According to PBEsol on HSE06 geometries, a pair made of hydrogen in an interstitial position and titanium incorporated on the hafnium sublattice in monoclinic HfO2 (charge 0, spin 1/2, about C1 symmetry, nucleus: H with 1 O at 0.99 Å and 1 Ti at 2.20 Å, part of the defect, 2.2 Å from the atom with the most spin) has a ¹H isotropic hyperfine coupling constant of 5.75 MHz, an axial component b of the ¹H hyperfine tensor (with A∥ = a + 2b) of 7.02 MHz and a ∫(ρ↑ − ρ↓) dV over the atom's Voronoi cell of 0.015 electrons.